Relaxed structures from a DFT study of atomic Cl adsorbed on Si-terminated IrSi(011) (axes b < a < c) precovered with 5.1 F per nm²

They can include metastable forms and reference structures, such as a clean host or a free molecule. Learned potentials proposed many of the starting structures, and made any amorphous part.

A slab (ClF8Ir48Si48), relaxed in rev-vdW-DF2 with the first 48 atoms held:
105
Lattice="13.176 0 0 -5.5698 11.9409 0 0 0 22.5" pbc="T T F"
Si 6.923 2.416 6
Si -0.296 2.818 6
Si 2.237 5.401 6
Si 8.194 5.803 6
Si -2.449 8.386 6
Si 3.507 8.788 6
Si 6.04 11.371 6
Si -1.179 11.774 6
Ir 0.398 0.6 6.788
Ir 4.62 2.107 6.788
Ir 8.888 3.585 6.788
Ir -0.066 5.092 6.788
Ir 4.201 6.571 6.788
Ir 8.423 8.078 6.788
Ir -0.485 9.556 6.788
Ir 3.737 11.063 6.788
Ir 6.696 0.194 7.05
Ir 10.963 1.672 7.05
Ir 2.009 3.179 7.05
Ir 6.277 4.657 7.05
Ir -2.677 6.164 7.05
Ir 1.59 7.643 7.05
Ir 5.812 9.15 7.05
Ir -3.096 10.628 7.05
Si 2.703 0.961 7.837
Si 8.66 1.364 7.837
Si 11.193 3.947 7.837
Si 3.973 4.349 7.837
Si 6.506 6.932 7.837
Si -0.713 7.334 7.837
Si 1.82 9.917 7.837
Si 7.777 10.319 7.837
Si 12.434 0.724 8.916
Si 5.215 1.126 8.916
Si 7.747 3.709 8.916
Si 0.528 4.111 8.916
Si 3.061 6.694 8.916
Si 9.018 7.096 8.916
Si -1.625 9.68 8.916
Si 4.331 10.082 8.916
Ir 10.131 0.415 9.704
Ir 1.222 1.894 9.704
Ir 5.444 3.401 9.704
Ir 9.712 4.879 9.704
Ir 0.758 6.386 9.704
Ir 5.025 7.864 9.704
Ir -3.929 9.371 9.704
Ir 0.339 10.849 9.704
Ir 7.511 1.504 9.882
Ir -1.368 2.969 9.891
Ir 7.124 5.946 9.879
Ir -1.863 7.463 9.886
Ir 2.434 8.934 9.883
Ir 6.626 10.46 9.88
Ir -2.254 11.927 9.878
Ir 2.829 4.488 9.95
Si 3.509 2.274 10.738
Si 9.517 2.635 10.721
Si -1.155 5.233 10.733
Si 4.846 5.631 10.708
Si 7.309 8.241 10.707
Si 0.141 8.612 10.703
Si 2.627 11.228 10.706
Si -4.559 11.601 10.693
Si 0.116 2.096 11.882
Si 6.101 2.503 11.926
Si 8.63 5.074 11.93
Si 1.398 5.513 11.89
Si 3.944 8.082 11.933
Si -3.282 8.438 11.921
Si -0.743 11.067 11.923
Si 5.208 11.473 11.931
Ir -3.089 10.773 12.435
Ir 6.862 0.279 12.491
Ir 10.977 1.863 12.528
Ir 6.287 4.837 12.503
Ir -2.508 6.221 12.481
Ir 1.601 7.836 12.505
Ir 5.98 9.236 12.488
Ir 2.112 3.273 12.59
Ir 4.167 1.321 12.731
Ir 8.372 2.838 12.732
Ir 3.676 5.832 12.696
Ir 7.971 7.279 12.718
Ir -1.01 8.822 12.702
Ir 3.29 10.284 12.722
Ir 7.493 11.8 12.719
Ir -0.513 4.353 12.866
Si 9.06 0.623 13.604
Si 1.904 0.896 13.602
Si 4.409 3.615 13.584
Si 10.343 4.003 13.634
Si -0.317 6.667 13.623
Si 5.663 6.984 13.586
Si 8.182 9.569 13.577
Si 0.981 9.978 13.585
Cl 0.901 3.609 14.728
F 9.216 0.596 15.202
F 1.951 0.88 15.206
F 4.524 3.602 15.185
F 10.17 4.162 15.223
F -0.196 6.705 15.222
F 5.557 7.124 15.181
F 8.353 9.564 15.172
F 0.874 10.113 15.181

A slab (ClF8Ir48Si48), relaxed in rev-vdW-DF2 with the first 48 atoms held:
105
Lattice="13.176 0 0 -5.5698 11.9409 0 0 0 22.5" pbc="T T F"
Si 6.923 2.416 6
Si -0.296 2.818 6
Si 2.237 5.401 6
Si 8.194 5.803 6
Si -2.449 8.386 6
Si 3.507 8.788 6
Si 6.04 11.371 6
Si -1.179 11.774 6
Ir 0.398 0.6 6.788
Ir 4.62 2.107 6.788
Ir 8.888 3.585 6.788
Ir -0.066 5.092 6.788
Ir 4.201 6.571 6.788
Ir 8.423 8.078 6.788
Ir -0.485 9.556 6.788
Ir 3.737 11.063 6.788
Ir 6.696 0.194 7.05
Ir 10.963 1.672 7.05
Ir 2.009 3.179 7.05
Ir 6.277 4.657 7.05
Ir -2.677 6.164 7.05
Ir 1.59 7.643 7.05
Ir 5.812 9.15 7.05
Ir -3.096 10.628 7.05
Si 2.703 0.961 7.837
Si 8.66 1.364 7.837
Si 11.193 3.947 7.837
Si 3.973 4.349 7.837
Si 6.506 6.932 7.837
Si -0.713 7.334 7.837
Si 1.82 9.917 7.837
Si 7.777 10.319 7.837
Si 12.434 0.724 8.916
Si 5.215 1.126 8.916
Si 7.747 3.709 8.916
Si 0.528 4.111 8.916
Si 3.061 6.694 8.916
Si 9.018 7.096 8.916
Si -1.625 9.68 8.916
Si 4.331 10.082 8.916
Ir 10.131 0.415 9.704
Ir 1.222 1.894 9.704
Ir 5.444 3.401 9.704
Ir 9.712 4.879 9.704
Ir 0.758 6.386 9.704
Ir 5.025 7.864 9.704
Ir -3.929 9.371 9.704
Ir 0.339 10.849 9.704
Ir 7.502 1.494 9.874
Ir -1.374 2.96 9.886
Ir 2.821 4.488 9.883
Ir 7.118 5.947 9.882
Ir -1.859 7.476 9.885
Ir 2.429 8.934 9.914
Ir 6.62 10.454 9.879
Ir -2.261 11.913 9.875
Si 3.501 2.267 10.696
Si 9.497 2.64 10.698
Si -1.186 5.257 10.697
Si 4.824 5.623 10.701
Si 7.303 8.247 10.712
Si 0.127 8.62 10.733
Si 2.635 11.221 10.749
Si -4.564 11.599 10.694
Si 0.106 2.079 11.929
Si 6.067 2.51 11.924
Si 8.614 5.077 11.934
Si 1.394 5.473 11.913
Si 3.935 8.069 11.857
Si -3.286 8.465 11.934
Si -0.787 11.072 11.874
Si 5.141 11.415 11.942
Ir 6.832 0.296 12.483
Ir 10.933 1.808 12.479
Ir 2.145 3.241 12.474
Ir 6.272 4.833 12.492
Ir -2.525 6.239 12.48
Ir 5.953 9.213 12.506
Ir -3.112 10.803 12.472
Ir 1.607 7.761 12.56
Ir 4.142 1.32 12.718
Ir 8.349 2.833 12.709
Ir -0.535 4.289 12.703
Ir 3.682 5.817 12.704
Ir 7.963 7.284 12.716
Ir -0.999 8.83 12.742
Ir 7.447 11.775 12.697
Ir 3.219 10.258 12.813
Si 9.02 0.626 13.626
Si 1.833 0.991 13.579
Si 4.35 3.607 13.585
Si 10.346 3.971 13.577
Si -0.358 6.579 13.594
Si 5.655 6.979 13.593
Si 8.164 9.576 13.589
Si 0.815 10.146 13.654
Cl 2.572 8.419 14.74
F 9.152 0.661 15.226
F 1.733 1.131 15.175
F 4.505 3.587 15.183
F 10.266 4.112 15.174
F -0.198 6.541 15.191
F 5.593 7.073 15.195
F 8.34 9.553 15.185
F 0.505 10.469 15.196
